When As_Se in a sheet of SeTeW (1 in 12) is calculated with PBE (remark: doubtful), the WF is 5.09 eV.
We ran PBE on a (0 0 1)-oriented ordered RuGe0.5Si0.5 surface in #4 (14.5 Å film) and found that its WF is 4.53 eV.
When the (010) surface of NiSi in Pmmn (4.9 Å film) is calculated with r2SCAN+rVV10, the WF is 4.71 eV. In the lab, NiSi (Pnma) shows a work function of 4.82 eV.
When a (0001) surface slab of tantalum digermanide (TaGe2) (about 9 Å thick, with As for the outermost Ge) is calculated with PBEsol, the WF is 4.48 eV.
When a (1 0 0) slab of K2Au3 intermetallic in #71 (9.7 Å film) is calculated with r2SCAN+D4 (remark: doubtful), the WF is 2.77 eV.
When a (11-20) slab of AgCu intermetallic in #166 (8.3 Å film) is calculated with r²SCAN, the WF is 4.22 eV.
We ran PBE on a (1 1 0) slab of niobium monoarsenide (NbAs) in #109 (4.9 Å film) and found that its WF is 4.61 eV.
When the (100) surface of TiVO4 in P-421m (4.6 Å film) is calculated with r²SCAN, the WF is 5.49 eV.
We ran rev-vdW-DF2 on a freestanding sheet of CuSnO2 (copper tin oxide) in #99 (2 layers) (remark: doubtful) and found that its WF is 5.36 eV.
We ran PBEsol on a (11-20) slab of SrLa intermetallic in #187 (3.9 Å film) and found that its WF is 2.65 eV.
We ran PBEsol on a (0 0 1) slab of tantalum diantimonide (TaSb2) in #12 (14.3 Å film) and found that its WF is 4.75 eV.
When a (1 1 0) slab of ScVGe4 (scandium vanadium germanide) in #22 (4.4 Å film) is calculated with LDA, the WF is 4.25 eV.
When a (110) film of WO2 (about 10 Å thick) is calculated with PBE, the WF is 4.83 eV.
We ran r²SCAN on a (0 1 0) slab of FeNiB2 (iron nickel boride) in #31 (5.1 Å film) and found that its WF is 4.48 eV.
When a (001) surface slab of Mg2Ag intermetallic (about 10 Å thick, with Cd for the outermost Mg) is calculated with r²SCAN, the WF is 3.81 eV.
When a (0001) surface slab of elemental bismuth (Bi) (about 8 Å thick, with In for the outermost Bi) is calculated with PBE+SOC, the WF is 3.63 eV.
We ran WC on the (110) surface of TiAu4 in I4/m (9.1 Å film) and found that its WF is 5.03 eV.
When a (1 1 0)-oriented AsNiSi surface in #216 (5.9 Å film) is calculated with LDA, the WF is 5.09 eV.
We ran LDA on the (10-10) surface of MoB2 in P63/mmc (5.0 Å film) and found that its WF is 4.98 eV.
When a (0 1 0) slab of titanium monosilicide (TiSi) in #65 (8.3 Å film) is calculated with PBE, the WF is 3.30 eV.
We ran LDA on a (1 0 0) slab of PdNi intermetallic in #12 (4.3 Å film) and found that its WF is 5.37 eV.
When a (0 1 0) slab of InSn intermetallic in #12 (8.2 Å film) is calculated with PBEsol, the WF is 3.94 eV.
When a (001) surface slab of ordered In0.5Ga0.5Bi (about 15 Å thick) is calculated with PBE, the WF is 4.39 eV.
When a (1 0 0) slab of RuCuAl4 intermetallic in #97 (8.9 Å film) is calculated with PBEsol, the WF is 4.34 eV.
When Au_Pb in a sheet of FIPb (under +1.5% of biaxial strain in its plane, 1 in 8) is calculated with LDA (remark: doubtful), the WF is 5.75 eV.
We ran PBE on a (0 1 0) slab of Pd2Al intermetallic in #62 (4.1 Å film) and found that its WF is 4.66 eV.
When a (1 0 1) slab of CoNiSi4 (cobalt nickel silicide) in #123 (6.2 Å film) is calculated with LDA, the WF is 5.08 eV.
When the (11-20) surface of NbP in P-6m2 (9.9 Å film) is calculated with LDA, the WF is 4.36 eV.
We ran LDA on a sheet of CoSe in P4/nmm (4 layers) and found that its WF is 4.05 eV.
We ran PBEsol on a (10-10) surface slab of zirconium monogermanide (ZrGe) (about 10 Å thick, with Si for the outermost Ge) and found that its WF is 4.21 eV.
We ran optB86b-vdW on a (11-20) slab of Li2ZnSi3 (lithium zinc silicide) in #156 (8.1 Å film) and found that its WF is 4.21 eV.
When a (0 0 1)-oriented rock-salt hafnium(III) nitride surface (9.0 Å film) is calculated with PBE, the WF is 2.06 eV. Measurements on HfN (Fm-3m) find a work function of 3.7 eV.